{"compound": "PbTe3", "space_group": "P4/nmm, tetragonal", "system": "substitutional bismuth on the lead site, 1-in-8 replacement", "method": "r2SCAN-L", "remark": "doubtful: it includes the strain energy of another functional's geometry", "substitutional energy [eV]": 0.23}
{"compound": "Te2W", "system": "substitutional bismuth on the tellurium site in a sheet, 1-in-24 replacement", "method": "DFT (LDA)", "remark": "doubtful: it includes the strain energy of another functional's geometry", "substitutional energy [eV]": 1.64}
{"compound": "GeN3Sr3", "space_group": "R-3, rhombohedral", "system": "substitutional phosphorus on the germanium site, 1-in-6 replacement", "method": "DFT (r2SCAN)", "substitutional energy [eV]": -1.69}
{"compound": "Sb5Sr8Te", "space_group": "I-4, tetragonal", "system": "substitutional bismuth on the antimony site (site 1 of 2), 1-in-10 replacement", "method": "PET-OMAD-S (machine-learned potential)", "substitutional energy [eV]": 0.28}
{"compound": "Ge2IrSr", "space_group": "C2/c, monoclinic", "system": "substitutional calcium on the strontium site, 1-in-8 replacement", "method": "DFT (r2SCAN)", "substitutional energy [eV]": 0.07}
{"compound": "Hf6BGe2", "space_group": "P31m", "system": "Ta substituting for Hf (14-fold site), 1 in 18", "method": "DFT-PBEsol", "substitutional energy [eV]": -0.03}
{"compound": "CaCr2HfO6", "space_group": "R3, rhombohedral", "system": "substitutional tin on the chromium site (site 1 of 2), 1-in-8 replacement", "method": "DFT-PBEsol", "substitutional energy [eV]": 2.64}
{"compound": "tetragonal O3SrTi", "space_group": "I4/mcm, tetragonal", "system": "substitutional rhenium on the titanium site, 1-in-8 replacement", "method": "DFT-PBEsol", "substitutional energy [eV]": 5.41}
{"compound": "Cr4MoNb", "space_group": "F-43m, cubic", "system": "substitutional rhenium on the molybdenum site, 1-in-4 replacement", "method": "PET-OMat-S (machine-learned potential)", "substitutional energy [eV]": -0.15}
{"compound": "body-centered cubic V", "system": "substitutional silver atom, 1-in-54 replacement", "method": "DFT-PBEsol", "remark": "doubtful", "substitutional energy [eV]": 0.57}
{"compound": "V2TaMoS8", "space_group": "P-6m2", "system": "I substituting for S (site 4 of 4), 1 in 24", "method": "PET-OMat-S (machine-learned potential)", "remark": "doubtful: it includes the strain energy of another functional's geometry", "substitutional energy [eV]": 0.72}
{"compound": "H3Lu", "space_group": "P-3c1, trigonal", "system": "substitutional barium on the lutetium site, 1-in-6 replacement", "method": "DFT (r2SCAN)", "substitutional energy [eV]": 3.94}
{"compound": "BrCl3Cs4", "space_group": "Pm-3m, cubic", "system": "substitutional selenium on the bromine site, 1-in-4 replacement", "method": "r2SCAN+D4", "substitutional energy [eV]": 3.34}
{"compound": "AsNi5Si", "space_group": "P4/mmm, tetragonal", "system": "substitutional phosphorus on the arsenic site, 1-in-4 replacement", "method": "DFT-PBEsol", "substitutional energy [eV]": -0.98}
{"compound": "Sb2Se3", "system": "S substituting for Se (site 1 of 2) in a sheet, 1 in 18", "method": "DFT-PBEsol", "substitutional energy [eV]": -0.11}
{"compound": "Ba2Ag2NiO2Se2", "space_group": "I4/mmm", "system": "Sb substituting for Se, 1 in 8", "method": "hybrid DFT (HSE06)", "remark": "doubtful: it includes the strain energy of another functional's geometry", "substitutional energy [eV]": 2.38}